| compound | case | functional | remark | result |
|---|---|---|---|---|
| reaction Si3H8* + F* → SiH3SiH2SiH2* + HF* on Ru/Si-terminated CsCl-type RuSi(110) precovered with 12.3 F per nm² | 0.97 nm² cell | optB88-vdW//rev-vdW-DF2 | the same calculation in rev-vdW-DF2 missed its lab check on clean surfaces' barriers; the layer has a lower arrangement that the search missed; the barrier may be too high, as the path starts above the reactants' lowest state; the surface itself rearranges; the layer rearranges into a lower form than its reference; may include a further rebuilding of the surface; the clean surface was searched harder than the layer | ΔΔE_TS (covered − clean, each vs. gas phase) 3.72 eV |
| tetragonal P4mm BaTiO3(001) slab between two Ni-terminated NiAl(001) contacts held at the same potential | 17 cation planes thick, ending in BaO, CsCl-type NiAl strained to fit the film, abrupt single-domain model | self-consistent HSE06 on r2SCAN+rVV10 geometries | not checked against measurements; a hybrid is unreliable in the metal | normal component of the electric field within the film (negative if directed against the polarisation) -0.9 MV/cm |